DFT results

MgLuZn (P-62m, no. 189) by hybrid DFT (HSE06) → atomic volume 22 Å^3/atom
ScCuOS (P4/nmm, no. 129) by SCAN+rVV10 → atomic volume 13 Å^3/atom
Sn2AsSe (R-3m, no. 166) by SCAN+rVV10 → atomic volume 25 Å^3/atom
ordered Ba2SiSe1.5S2.5 (P1, no. 1) by DFT (PBEsol) → atomic volume 27 Å^3/atom